When V_O with NH added near the interface between amorphous SiO<sub>2</sub> and monolayer MoS<sub>2</sub> (distance from interface 1 into the amorphous SiO<sub>2</sub>: 1.8 Å) is calculated with HSE06+D3(BJ) (remark: one site in one model; shallow levels aren't counted), the energetically favored charge state across the whole bandgap of monolayer (ML) MoS<sub>2</sub> is 0.00 e.